DFT results

PtZn2Al4 [Cmcm] by DFT-r2SCAN → density ρ 6.63 g/cm3, E_hull (compound itself excluded from the hull) 106 meV/atom, energy of cohesion 3.62 eV per atom, density of states at the Fermi energy 0.25 per eV per atom
Cd9In14GeS32 [C2/m] by DFT-r2SCAN → density ρ 4.78 g/cm3, E_hull (compound itself excluded from the hull) 22 meV/atom, energy of cohesion 3.30 eV per atom